Simulation summary

beta-Ge3N4 in P6_3/m, neutral interstitial Ge (Ge_i), 28-atom supercell; DFT-PBEsol; maximum host-atom displacement Δr_max 0.055 Å